NiTlRbBr₆ (space group P312) by r2SCAN+U+rVV10 -> volume per atom 34.1 Å³/atom
Nb4W3Mo (space group Pmmm) by r2SCAN meta-GGA -> absorption cross section per particle volume (C_abs/V) for a small sphere immersed in water, 400 to 700 nm 12 μm²/μm³, absorption cross section per particle volume (C_abs/V) for a small sphere immersed in water, 700 to 1350 nm 3.9 μm²/μm³